MoO2Cl2 (dichlorodioxomolybdenum(VI)) in #9 / r2SCAN / crystallographic density Dx: 3.01 g cm⁻³ / E_hull (compound itself excluded from the hull): -37 meV per atom / cohesive energy: 4.41 eV/atom [expt.: MoO2Cl2 (phase not stated): density = 3.31 g/cm³ (290 K)]
Sc3MoN4 in #221 / r2SCAN / heat of formation: -1.74 eV/atom